Calculated properties

## FeTi, (110) thin film, around 8 angstroms thick, outermost iron swapped out for cobalt
rev-vdW-DF2 results
workfunction: 4.53 eV

## ZnGeCSe (R3m), Br substituting for Se, 1 in 7
PBE+D3 results
remark: doubtful
near-Fermi-level density of states (DOS, window half-width ≈ 0.4 eV): 0.120 states/eV per atom

## RbO (Immm, orthorhombic)
PBE+D3(BJ) results
harmonic average of the effective mass of holes over crystal directions: 2.695 m_e

## MgPbO2 (P4/nmm, tetragonal), (100) face, film 8.0 angstroms in thickness
SevenNet-l3i5+D3(BJ) (machine-learned potential) results
specific surface energy: 0.91 J/m²